Simulation summary

Ti substituting for In near the a-HfO2/a-In3GaZn2O8 interface, 3.1 Å into the amorphous In3GaZn2O8 from interface 1; TASK (remark: one site in one model; shallow levels aren't counted); only stable charge state within the gap of amorphous In3GaZn2O8 1 e